Formula  Symmetry  Theory  Result
trigonal bismuth indium selenide Bi2In2Se5  P-3m1  r²SCAN+rVV10  shear modulus 19 GPa; Young's modulus 50 GPa
rhombohedral AgAl4 intermetallic  R-3m  r²SCAN, from the Fermi surface  mean plasma frequency 8.29 eV